Calculated properties

Within DFT-r2SCAN, an O atom (bonded to 4 Zn; 3.27 Å from the defect) at interstitial H (charge -1; as a hydroxyl; nearest metals Zn at 2.4 Å, In at 2.5 Å, Zn at 2.6 Å, In at 2.7 Å and Zn at 2.7 Å) in amorphous In-Zn oxide (In:Zn = 1:2) (remark: not checked against measurements; a learned potential made the glass; it may ionize in a larger cell; metals trap two of the electrons, and in HSE06 such forms are almost never as stable as charge +1; without the cell's charged background, about 0.2 eV higher per unit of positive charge; with the core hole its sign may differ) is found to have an O 1s XPS binding energy shift (initial-state approximation) referenced to the mean of all O sites in the defect-free film of 0.26 eV and a defect-induced initial-state shift in the O 1s binding energy of the same atom of 0.08 eV.
Within HSE06 on r2SCAN geometries, an O atom (neighbours Ga at 1.80 Å (which has 3 O), Zn at 2.06 Å (4 O), Zn at 2.11 Å (4 O), Zn at 2.16 Å (4 O); 2.41 Å from the defect) at an O vacancy (charge +2; the missing O was bonded to 2 Ga and 1 Zn; nearest metals Ga at 1.9 Å, Zn at 2.2 Å, Zn at 3.3 Å, Zn at 3.5 Å and Zn at 3.5 Å) in a-GaZnO (Ga:Zn = 1:5) (remark: such values missed their lab check; a learned potential made the glass; includes a lasting rearrangement of the glass) is found to have a ¹⁷O C_Q of 4.93 MHz and an EFG tensor asymmetry of 0.57.
Within r2SCAN with HSE06 band edges, Pd incorporated on the Ga sublattice (PdGa) in ordered Ga$_{0.75}$Al$_{0.25}$P (P$\bar{4}$3m, No. 215) (ordered phase of the alloy) is found to have a ZPL (e⁻ capture at q = 0) of 1.20 eV, a structural relaxation energy after a defect of charge 0 captures an electron of 0.19 eV, an average phonon energy for electron capture in charge state 0 of 29 meV, a lower bound to the Huang-Rhys S factor for electron capture at a centre in charge state 0 of 6.3, a classical electron capture barrier ΔE$_{b}$ (initial charge 0) of 1.38 eV and a full width at half maximum of the emission band at room temperature for electron capture at charge 0 of 0.24 eV.
Within PBEsol ΔSCF on r2SCAN+rVV10 geometries, a Cl atom (bonded to 3 Co of the surface) of the adsorbed product of the step TaCl5 → TaCl4* + Cl* on uncovered (0001) face of cobalt (surface coverage 1.19 nm⁻²) (remark: its lab check passed, but had no case like this; the product may have lower forms) is found to have a Cl 2p3/2 binding energy (referenced to the Fermi level, calibrated to one measured line) of 198.65 eV.